First-principles data

- bare W(110) slab, reaction Hf(MeCp)2Me2 → C14H19Hf* + H* (by C-H scission; Hf(MeCp)2Me2 = dimethylbis(methylcyclopentadienyl)hafnium) at a full inhibitor layer of bis(dimethylamino)dimethylsilane (bound by SiMe2(NMe2)2 → SiC4H12N* + C2H6N*; 1.3 per nm²), less one molecule per cell,, lateral cell area: 1.48 nm²: r²SCAN+rVV10 (remark: not checked against measurements; a higher saddle may lie on the way) transition-state energy referenced to the reactants at infinite separation -1.71 eV, barrier height measured from the adsorbed state 0.23 eV, increase in TS energy caused by the inhibitor, relative to the uninhibited surface, each at its best site 0.88 eV
- a-SiO2 with a surface OH coverage of 4.1 per nm², reaction O-H* + Ni(dmap)2 → O-Ni(dmap)* + Hdmap (Ni(dmap)2 = bis(1-dimethylamino-2-propoxo)nickel) at a full inhibitor layer of (dimethylamino)trimethylsilane (bound by SiMe3(NMe2) + H* → SiC3H9* + C2H7N; 2.8 per nm²), lateral cell area: 1.45 nm²: r²SCAN+rVV10 (remark: not checked against measurements; from a constrained structure, not a true saddle; its electronic state is in doubt; one patch of a glass that a learned potential made; the slab has a lower form) transition-state energy referenced to the reactants at infinite separation 2.24 eV, increase in TS energy caused by the inhibitor, relative to the uninhibited surface, each at its best site 3.75 eV
- O-precovered Ru(0001) (θ = 0.25 ML, hcp hollows, 2×2 structure), reaction Ru(EtCp)2 → C14H17Ru* + H* (by C-H scission, with the H going to the surface's O; Ru(EtCp)2 = bis(ethylcyclopentadienyl)ruthenium) at a full inhibitor layer of aniline (bound by aniline → C6H6N* + ½ H2; 4.0 per nm²), lateral cell area: 1.76 nm²: optB88-vdW//r²SCAN+rVV10 (remark: not checked against measurements; the inhibitors move aside, over an unknown barrier) transition-state energy referenced to the reactants at infinite separation 1.63 eV, barrier height measured from the adsorbed state 2.48 eV, increase in TS energy caused by the inhibitor, relative to the uninhibited surface, each at its best site 2.34 eV, ΔEr for forming the adsorbed products from the non-interacting reactants 1.17 eV
- clean (100)-oriented TiN surface, reaction WOCl4 → WOCl3* + Cl* at a full inhibitor layer of butanethiol (bound by BuSH → C4H9S* + ½ H2; 5.6 per nm²), less one molecule per cell,, lateral cell area: 1.78 nm²: r²SCAN+rVV10 (remark: not checked against measurements; other bonds change too; the inhibitors move aside, over an unknown barrier; the reference layer relaxed to a lower form; the top may be a constrained point on the way into the layer) transition-state energy referenced to the reactants at infinite separation -0.20 eV, increase in TS energy caused by the inhibitor, relative to the uninhibited surface, each at its best site 4.18 eV
- bare Cu(111) slab, reaction Hf(NMe2)4 → Hf(NMe2)3* + NMe2* (Hf(NMe2)4 = tetrakis(dimethylamido)hafnium) at a full inhibitor layer of butyltrihydroxysilane (bound by Si(nBu)(OH)3 → SiC4H11O3* + ½ H2; 5.4 per nm²), less one molecule per cell,, lateral cell area: 1.48 nm²: rev-vdW-DF2//r²SCAN+rVV10 (remark: not checked against measurements; a surface atom is drawn up, over an unknown barrier; from a constrained structure, not a true saddle; the inhibitors move aside, over an unknown barrier; the reference layer relaxed to a lower form) transition-state energy referenced to the reactants at infinite separation 3.39 eV, barrier height measured from the adsorbed state 3.89 eV
- unpassivated (010)-oriented NiSi (Pnma axes, with b the smallest lattice constant), reaction Ru(EtCp)2 → C14H17Ru* + H* (by C-H scission; Ru(EtCp)2 = bis(ethylcyclopentadienyl)ruthenium) at a full inhibitor layer of aniline (bound by aniline → C6H6N* + H*; 2.7 per nm²), lateral cell area: 1.13 nm²: rev-vdW-DF2//r²SCAN+rVV10 (remark: not checked against measurements; from a constrained structure, not a true saddle; the slab has a lower form; the top may be a constrained point on the way into the layer) transition-state energy referenced to the reactants at infinite separation 0.93 eV, increase in TS energy caused by the inhibitor, relative to the uninhibited surface, each at its best site 1.97 eV
- a-HfO2 with a surface OH coverage of 6.7 per nm², reaction O-[C4H12NSi]* + MoO2Cl2 → O-MoO2Cl* + [C4H12NSi]Cl at a full inhibitor layer of bis(dimethylamino)dimethylsilane (bound by SiMe2(NMe2)2 + H* → SiC4H12N* + C2H7N; 1.7 per nm²), less one molecule per cell,, lateral cell area: 1.19 nm²: r²SCAN+rVV10 (remark: not checked against measurements; one patch of a glass that a learned potential made) transition-state energy referenced to the reactants at infinite separation 0.32 eV, barrier height measured from the adsorbed state 1.86 eV, ΔEr for forming the adsorbed products from the non-interacting reactants -0.75 eV, ΔEr for non-interacting reactants going to non-interacting products 0.17 eV
- a-Al2O3 with a surface OH coverage of 7.2 per nm², reaction C10H23Si* + H2 → C10H24Si + H* at a full inhibitor layer of (dimethylamino)dimethyl(octyl)silane (bound by SiMe2(nOct)(NMe2) + H* → SiC10H23* + C2H7N; 2.7 per nm²), lateral cell area: 1.11 nm²: rev-vdW-DF2//r²SCAN+rVV10 (remark: r2SCAN+rVV10 missed its lab check on layers' densities and losses; a lower path may exist; crowded by its periodic images; one patch of a glass that a learned potential made; the slab has a lower form) transition-state energy referenced to the reactants at infinite separation 2.22 eV
- bare Mo(110) slab, reaction MoF6 → MoF4* + F* + F* at a full inhibitor layer of (dimethylamino)trimethylsilane (bound by SiMe3(NMe2) → SiC5H14N* + ½ H2; 2.0 per nm²), less one molecule per cell,, lateral cell area: 1.54 nm²: r²SCAN+rVV10 (remark: not checked against measurements; from a constrained structure, not a true saddle) transition-state energy referenced to the reactants at infinite separation -4.89 eV
- amorphous MoO3 with 4.1 OH per nm² (a model of molybdenum's native oxide), reaction O-H* + Ru(EtCp)2 → O-Ru(EtCp)* + EtCpH (Ru(EtCp)2 = bis(ethylcyclopentadienyl)ruthenium) at a full inhibitor layer of 3-hexyne (bound by hexyne + H* → C6H11*; 2.7 per nm²), less one molecule per cell,, 1.46 nm² cell: rev-vdW-DF2//r²SCAN+rVV10 (remark: not checked against measurements; an unconfirmed saddle; one patch of a glass that a learned potential made) transition-state energy referenced to the reactants at infinite separation 1.32 eV, barrier height measured from the adsorbed state 2.05 eV, increase in TS energy caused by the inhibitor, relative to the uninhibited surface, each at its best site 1.30 eV
- bare Pt(111) slab, reaction [C2H3O2]* + Hf(NMe2)4 → NMe2* + [C2H3O2]Hf(NMe2)3* (Hf(NMe2)4 = tetrakis(dimethylamido)hafnium) at a full inhibitor layer of acetic acid (bound by AcOH → C2H3O2* + ½ H2; 7.2 per nm²), less one molecule per cell,, lateral cell area: 1.67 nm²: r²SCAN+rVV10 (remark: not checked against measurements; from a constrained structure, not a true saddle) transition-state energy referenced to the reactants at infinite separation 2.05 eV, barrier height measured from the adsorbed state 3.27 eV
- bare Co(0001), reaction [C2H3O2]* + CoCp2 → C5H5* + [C2H3O2]Co(C5H5)* (CoCp2 = bis(cyclopentadienyl)cobalt) at a full inhibitor layer of acetic acid (bound by AcOH → C2H3O2* + ½ H2; 6.8 per nm²), less one molecule per cell,, 1.47 nm² cell: rev-vdW-DF2//r²SCAN+rVV10 (remark: not checked against measurements; an unconfirmed saddle) transition-state energy referenced to the reactants at infinite separation 1.08 eV